Simulation summary

Cd1 Ni4 Pu1 [#216] by DFT (r2SCAN) → σ_abs/V for a small spherical nanoparticle in water at λ = 400–700 nm 17 μm²/μm³, σ_abs/V for a small spherical nanoparticle in water at λ = 700–1350 nm 4.4 μm²/μm³
Pd2Pt2Cu [R-3m] by DFT (r2SCAN) → σ_abs/V for a small spherical nanoparticle in water at λ = 400–700 nm 16 μm²/μm³, σ_abs/V for a small spherical nanoparticle in water at λ = 700–1350 nm 2.8 μm²/μm³
Ni2 Pu1 Si2 [#139] by DFT (r2SCAN) → σ_abs/V for a small spherical nanoparticle in water at λ = 400–700 nm 19 μm²/μm³, σ_abs/V for a small spherical nanoparticle in water at λ = 700–1350 nm 6.7 μm²/μm³
Mo1 Nb4 Si1 Sn2 [#140] by DFT (r2SCAN) → σ_abs/V for a small spherical nanoparticle in water at λ = 400–700 nm 14 μm²/μm³, σ_abs/V for a small spherical nanoparticle in water at λ = 700–1350 nm 4.0 μm²/μm³
Ag6 Au1 Sb1 [#123] by DFT (r2SCAN) → σ_abs/V for a small spherical nanoparticle in water at λ = 400–700 nm 23 μm²/μm³, σ_abs/V for a small spherical nanoparticle in water at λ = 700–1350 nm 2.9 μm²/μm³
Al4 La1 Ru1 Si2 [#123] by DFT (r2SCAN) → σ_abs/V for a small spherical nanoparticle in water at λ = 400–700 nm 14 μm²/μm³, σ_abs/V for a small spherical nanoparticle in water at λ = 700–1350 nm 4.5 μm²/μm³
B2 Ca3 Pt9 Si1 [#164] by DFT (r2SCAN) → σ_abs/V for a small spherical nanoparticle in water at λ = 400–700 nm 17 μm²/μm³, σ_abs/V for a small spherical nanoparticle in water at λ = 700–1350 nm 4.7 μm²/μm³
Li6 Pb5 Sr3 [#71] by DFT (r2SCAN) → σ_abs/V for a small spherical nanoparticle in water at λ = 400–700 nm 16 μm²/μm³, σ_abs/V for a small spherical nanoparticle in water at λ = 700–1350 nm 7.6 μm²/μm³
YMg2GeN [P4/mmm] by DFT (r2SCAN) → σ_abs/V for a small spherical nanoparticle in water at λ = 400–700 nm 11 μm²/μm³, σ_abs/V for a small spherical nanoparticle in water at λ = 700–1350 nm 4.5 μm²/μm³
Ga4 Ir5 Ni1 [#123] by DFT (r2SCAN) → σ_abs/V for a small spherical nanoparticle in water at λ = 400–700 nm 13 μm²/μm³, σ_abs/V for a small spherical nanoparticle in water at λ = 700–1350 nm 4.6 μm²/μm³
Al3 Ir2 Ni1 Ti2 Zr1 [#38] by DFT (r2SCAN) → σ_abs/V for a small spherical nanoparticle in water at λ = 400–700 nm 11 μm²/μm³, σ_abs/V for a small spherical nanoparticle in water at λ = 700–1350 nm 3.0 μm²/μm³
Sc2Rh4GeSi [Amm2] by DFT (r2SCAN) → σ_abs/V for a small spherical nanoparticle in water at λ = 400–700 nm 14 μm²/μm³, σ_abs/V for a small spherical nanoparticle in water at λ = 700–1350 nm 6.5 μm²/μm³
Au2 Ga2 Mg3 [#65] by DFT (r2SCAN) → σ_abs/V for a small spherical nanoparticle in water at λ = 400–700 nm 12 μm²/μm³, σ_abs/V for a small spherical nanoparticle in water at λ = 700–1350 nm 1.8 μm²/μm³
Au1 Ga3 La2 [#69] by DFT (r2SCAN) → σ_abs/V for a small spherical nanoparticle in water at λ = 400–700 nm 19 μm²/μm³, σ_abs/V for a small spherical nanoparticle in water at λ = 700–1350 nm 7.6 μm²/μm³
Ni1 Pt1 Sn2 [#164] by DFT (r2SCAN) → σ_abs/V for a small spherical nanoparticle in water at λ = 400–700 nm 16 μm²/μm³, σ_abs/V for a small spherical nanoparticle in water at λ = 700–1350 nm 6.0 μm²/μm³
ZrCoAl4 [Pmma] by DFT (r2SCAN) → σ_abs/V for a small spherical nanoparticle in water at λ = 400–700 nm 12 μm²/μm³, σ_abs/V for a small spherical nanoparticle in water at λ = 700–1350 nm 4.0 μm²/μm³
As1 Sc2 [#189] by DFT (r2SCAN) → σ_abs/V for a small spherical nanoparticle in water at λ = 400–700 nm 17 μm²/μm³, σ_abs/V for a small spherical nanoparticle in water at λ = 700–1350 nm 5.6 μm²/μm³
Ge1 Pt1 Zn1 [#129] by DFT (r2SCAN) → σ_abs/V for a small spherical nanoparticle in water at λ = 400–700 nm 16 μm²/μm³, σ_abs/V for a small spherical nanoparticle in water at λ = 700–1350 nm 4.4 μm²/μm³
Ni8 Sn1 [#139] by DFT (r2SCAN) → σ_abs/V for a small spherical nanoparticle in water at λ = 400–700 nm 18 μm²/μm³, σ_abs/V for a small spherical nanoparticle in water at λ = 700–1350 nm 3.9 μm²/μm³
Ge2 La2 Rh1 [#12] by DFT (r2SCAN) → σ_abs/V for a small spherical nanoparticle in water at λ = 400–700 nm 15 μm²/μm³, σ_abs/V for a small spherical nanoparticle in water at λ = 700–1350 nm 6.1 μm²/μm³
Ca2Pt7AlAs3 [I-4m2] by DFT (r2SCAN) → σ_abs/V for a small spherical nanoparticle in water at λ = 400–700 nm 18 μm²/μm³, σ_abs/V for a small spherical nanoparticle in water at λ = 700–1350 nm 4.2 μm²/μm³
La2TeS [R-3m] by r2SCAN+rVV10 → σ_abs/V for a small spherical nanoparticle in water at λ = 400–700 nm 23 μm²/μm³, σ_abs/V for a small spherical nanoparticle in water at λ = 700–1350 nm 13 μm²/μm³
Ni3 Zn1 Zr2 [#194] by DFT (r2SCAN) → σ_abs/V for a small spherical nanoparticle in water at λ = 400–700 nm 14 μm²/μm³, σ_abs/V for a small spherical nanoparticle in water at λ = 700–1350 nm 3.6 μm²/μm³
Cu1 Pt6 Sb1 [#123] by DFT (r2SCAN) → σ_abs/V for a small spherical nanoparticle in water at λ = 400–700 nm 10 μm²/μm³, σ_abs/V for a small spherical nanoparticle in water at λ = 700–1350 nm 2.7 μm²/μm³